Calculated properties

Ni₂FeNbO₆ (R3) | PBE0 | formation energy: -2.0 eV/atom